Computed values

- monoclinic SnSe5 in C2/m: GW (G0W0@r2SCAN) calculated band-gap energy 0.81 eV
- orthorhombic Ni2CuSeS2 in Cmc21: HSE calculated band-gap energy 0.00 eV